Simulation summary

indium gallium zinc oxide InGaZnO4 in P2/m, missing indium atom, Ga and Zn ordered in rows, charge 0, spin 1/2, on the In site with 6 O at a mean 2.19 Å, about C1 symmetry, nucleus: O with 2 Ga at 1.87 to 1.91 Å and 1 Zn at 2.00 Å, 2.76 Å from the atom with the most spin / r2SCAN on HSE06 geometries (remark: the state is in doubt) / nuclear quadrupole coupling constant of ¹⁷O 4.97 MHz / net unpaired spin inside the atomic Voronoi polyhedron 0.021 electrons